MVS gives Pd substituting for Ru in RuAl5 [I4/mcm] (1 in 8) a DOS within ~0.4 eV of E$_{F}$ of 0.355 states/eV per atom.

r2SCAN gives an iridium-for-niobium substitution (Ir$_{\mathrm{Nb}}$) in orthorhombic NbVO$_{5}$ [Pnma, No. 62] (1 out of 4) a length of lattice vector a of 11.84 angstrom, a unit-cell edge length b of 5.525 angstrom, a c lattice constant of 6.917 angstrom, an average of the 6 shortest interatomic distances from the doping site of 1.918 angstrom and a change in cell volume per atom of -1.992 %.

r2SCAN+D3(BJ) predicts that a two-dimensional (2D) nanosheet of tetragonal NbF$_{4}$ [I4/mmm, No. 139] (1-layer slab) has a vacuum work function of 5.26 eV.

r2SCAN predicts that the monoclinic CaZnAs (100) surface [C2/m, No. 12] (9.8 Å slab) has a vacuum work function of 3.28 eV.